Q: What does r2SCAN give for Bi1 Ru2 Y6 [Immm, orthorhombic]?
A: The average Bader charge of Y is 1.18 e, the average Bader charge of Ru is -2.57 e and the average Bader charge of Bi is -1.95 e.

Q: What does r2SCAN give for Au1 Ca4 Pd1 [P4/mmm, tetragonal]?
A: The bulk modulus B is 37 GPa.

Task: estimate the r2SCAN result for Hf4Ru7Ge6 [Im-3m].
Answer: theoretical fundamental gap including spin–orbit effects 0.00 eV

Task: estimate the r2SCAN result for Sc10Sn3Sb3 [P-62m].
Answer: orbital-resolved DOS at E<sub>F</sub> for Sc 3d (eV⁻¹ per Sc atom) 1.04, orbital-resolved DOS at E<sub>F</sub> for Sn 5s (eV⁻¹ per Sn atom) 0.004, orbital-resolved DOS at E<sub>F</sub> for Sn 5p (eV⁻¹ per Sn atom) 0.072, orbital-resolved DOS at E<sub>F</sub> for Sb 5s (eV⁻¹ per Sb atom) 0.005 and orbital-resolved DOS at E<sub>F</sub> for Sb 5p (eV⁻¹ per Sb atom) 0.050

Q: What does r2SCAN+rVV10 give for Tl3Pu2HfS6 [C2/m]?
A: The worst-axis ρ<sub>0λ</sub> is 412 ×10⁻¹⁶ Ω m² and the spin polarization of the current is 100 %.

Q: What does r2SCAN give for Ba4 Si3 Zn1 [Pmm2, orthorhombic]?
A: The volume is 33.0 Å³ per atom.

Q: What does r2SCAN give for Ti2Co3Si2 [R3m]?
A: The imaginary part of the interband dielectric function at 0.5 eV is 2.8, the imaginary part of the interband dielectric function at 0.75 eV is 7.0, the imaginary part of the interband dielectric function at 1 eV is 18, the imaginary part of the interband dielectric function at 1.25 eV is 13, the imaginary part of the interband dielectric function at 1.5 eV is 11 and the imaginary part of the interband dielectric function at 2 eV is 20.

When CaZrO3 (GdFeO3-type perovskite, Pnma) is measured, the bulk modulus is 154 GPa (isothermal, from high-pressure compression).
Task: estimate the r2SCAN result for CaZrO3 [Cmcm].
Answer: hydrostatic pressure coefficient of the energy gap -12.2 meV/GPa, theoretical band gap volume deformation potential 1.78 eV, theoretical dE_g^dir/d ln V 1.06 eV and bulk modulus 146 GPa

Task: estimate the r2SCAN+U result for Cr2 Li5 Mn3 O10 [P-1, triclinic].
Answer: electron DOS effective mass 7.6 m₀, N<sub>c</sub> at room temperature 5.2e+20 cm⁻³, splitting between the lowest CB and the next like-spin CB 0.33 eV, m<sub>h</sub> 11 m₀, density of states effective mass of holes 16 m₀ and effective valence band density of states (300 K) 1.5e+21 cm⁻³

Q: What does HSE06 give for RbPt(PO4)2 [P-3]?
A: The theoretical E<sub>g</sub> is 0.07 eV.

Q: What does r2SCAN give for Au1 Cs1 H6 Si1 [P1, triclinic]?
A: The theoretical smallest direct gap is 4.34 eV and the theoretical fundamental gap including spin–orbit effects is 4.10 eV.

Task: estimate the r2SCAN+rVV10 result for Bi4 Ca3 [Cmcm, orthorhombic].
Answer: enthalpy of formation -0.76 eV/atom

Q: What does r2SCAN give for C6 La3 Mn2 [P6<sub>3</sub>/m, hexagonal]?
A: The average Bader charge of La is 1.65 e, the average Bader charge of Mn is 0.70 e and the average Bader charge of C is -1.06 e.

Q: What does r2SCAN+U+rVV10 give for Cl6 Cs1 Mn1 Rh1 [P312, trigonal]?
A: The number of electrons in occupied 5p states per Cs atom is 6.0, the centre of gravity of the occupied Cs 5p states with respect to the top of the valence band is -7.15 eV, the number of electrons in occupied 3d states per Mn atom is 5.2, the centre of gravity of the occupied Mn 3d states with respect to the top of the valence band is -2.75 eV, the number of electrons in occupied 4d states per Rh atom is 7.6 and the centre of gravity of the occupied Rh 4d states with respect to the top of the valence band is -2.08 eV.

Task: estimate the r2SCAN result for Al1 C2 Cr4 Si1 [P-6m2, hexagonal].
Answer: carbon electric field gradient (V<sub>zz</sub>) 0.58 ×10²¹ V/m² and EFG asymmetry (C) 0.42

Q: What does HSE06 give for Gd3 O7 Ta1 [P-1, triclinic]?
A: The theoretical smallest direct gap is 5.09 eV and the theoretical fundamental gap including spin–orbit effects is 4.99 eV.

Task: estimate the r2SCAN result for MnNiZnGa [F-43m].
Answer: unscreened intraband plasma energy 6.37 eV, energy of the lowest plasmon mode 15.18 eV, plasmonic quality factor −ε<sub>1</sub>/ε<sub>2</sub> at 633 nm 0.05, α<sub>s</sub> (opaque sample) 43 %, visible transmittance T<sub>vis</sub> at a film thickness of 10 nm 43 % and ⟨ε<sub>2</sub>^inter⟩ (800–2500 nm) 9.6

Task: estimate the r2SCAN result for Au2 Ga2 La1 Sc1 [P-3m1, trigonal].
Answer: orbital-resolved DOS at E<sub>F</sub> for La 5d (eV⁻¹ per La atom) 0.67, orbital-resolved DOS at E<sub>F</sub> for La 4f (eV⁻¹ per La atom) 0.062, orbital-resolved DOS at E<sub>F</sub> for Sc 3d (eV⁻¹ per Sc atom) 0.43, orbital-resolved DOS at E<sub>F</sub> for Au 5d (eV⁻¹ per Au atom) 0.069, orbital-resolved DOS at E<sub>F</sub> for Ga 4s (eV⁻¹ per Ga atom) 0.011 and orbital-resolved DOS at E<sub>F</sub> for Ga 4p (eV⁻¹ per Ga atom) 0.29

Task: estimate the r2SCAN result for As3 In1 Ir4 La2 [P-4m2, tetragonal].
Answer: imaginary part of the interband dielectric function at 3 eV 14 and imaginary part of the interband dielectric function at 5 eV 11

Task: estimate the r2SCAN+rVV10 result for Ag1 Cl6 Rb1 Sc1 [C2, monoclinic].
Answer: mean atoms-in-molecules (AIM) basin volume for Rb 28.8 Å3, mean atoms-in-molecules (AIM) basin volume for Ag 17.0 Å3, mean atoms-in-molecules (AIM) basin volume for Sc 9.7 Å3 and mean atoms-in-molecules (AIM) basin volume for Cl 32.9 Å3

Q: What does r2SCAN give for Al1 La3 Zn2 [P4/mmm, tetragonal]?
A: The saturation magnetisation μ_0M_s is 0.026 T and the spin polarisation at the Fermi level is 9 %.

Task: estimate the r2SCAN result for Mn4 N12 O1 P6 [I-43m, cubic].
Answer: number of electrons in occupied 2p states per N atom 4.4 and centre of gravity of the occupied N 2p states with respect to the top of the valence band -4.34 eV

Task: estimate the r2SCAN result for Pt2 Rh1 Sc5 [Pbam, orthorhombic].
Answer: volume-normalised absorption cross-section of a small spherical particle in water over 400–700 nm 17 μm²/μm³ and volume-normalised absorption cross-section of a small spherical particle in water over 700–1350 nm 5.6 μm²/μm³

Q: What does r2SCAN give for the 121Sb Mössbauer spectrum of Ac2 Fe1 O7 Sb1 [Imma, orthorhombic]?
A: The isomeric shift of Sb referred to InSb is 7.32 mm/s, the quadrupole coupling eQV_zz at the Sb site is -5.62 mm/s, the antimony electric field gradient (V<sub>zz</sub>) is 12.8 ×10²¹ V/m² and the EFG asymmetry (Sb) is 0.18.

Q: What does r2SCAN+rVV10 give for NaAsTe2 [C2]?
A: The energy above the convex hull is 26 meV per atom, the cohesive energy is 2.72 eV/atom, the D<sub>calc</sub> is 4.88 g cm⁻³ and the heat of formation with spin-orbit effects included is -0.420 eV/atom.

Task: estimate the r2SCAN result for Ca3Mg [P63/mmc].
Answer: imaginary part of the interband dielectric function at 3 eV 2.8 and imaginary part of the interband dielectric function at 5 eV 3.5

Q: What does r2SCAN give for B12 Zr1 [Fm-3m, cubic]?
A: The wavelength of the dip in reflectivity is 590 nm and the reflectivity at the bottom of the spectral dip is 18 %.

Task: estimate the r2SCAN result for Ag3 Ca2 Ga2 [C2/m, monoclinic].
Answer: imaginary part of the interband dielectric function at 3 eV 5.8 and imaginary part of the interband dielectric function at 5 eV 4.7

Q: What does r2SCAN give for La2 O6 Pd1 Sc1 [C2/m, monoclinic]?
A: The magnetization M is 0.00 μB/atom.

Task: estimate the r2SCAN+U result for K1 Mn1 O9 P3 [R3, rhombohedral].
Answer: energy separation to the next valence band of the same spin 0.00 eV

Q: What does r2SCAN give for Hf1 Zn8 [I4/mmm, tetragonal]?
A: The orbital-resolved DOS at E<sub>F</sub> for Hf 5d (eV⁻¹ per Hf atom) is 0.82 and the orbital-resolved DOS at E<sub>F</sub> for Zn 3d (eV⁻¹ per Zn atom) is 0.009.

Task: estimate the r2SCAN result for Ba2 Pt5 Si4 [C2/m, monoclinic].
Answer: CIE L* 71, color coordinate a* 2, colour coordinate b* 4 and chroma C* 4